DFT results

According to LAK on r2SCAN geometries, an O atom (bonded to 2 Ga and 1 Zn; to 2 Ga and 2 Zn without the defect; 3.48 Å from the defect) at an O vacancy holding one H (charge -1; as H on metal; the missing O was bonded to 2 Ga and 1 Zn; nearest metals Ga at 1.8 Å, Ga at 1.8 Å, Zn at 2.4 Å, Zn at 3.0 Å and Zn at 3.3 Å) in Ga-Zn-O in the amorphous phase (Ga:Zn at. ratio 1:1) (remark: such values missed their lab check; a learned potential made the glass; metals trap two of the electrons) has a ¹⁷O quadrupole coupling C_Q (eQV_zz/h) of 4.83 MHz. At the LAK on r2SCAN geometries level, an O atom (bonded to 4 In at 2.08 to 2.55 Å) in In-Ga-O in the amorphous phase (In:Ga at. ratio 1:5) (no defects, quench #3) (remark: such values missed their lab check; a learned potential made the glass; the sign means little, as η is near 1) shows a ¹⁷O quadrupole coupling C_Q (eQV_zz/h) of -3.72 MHz.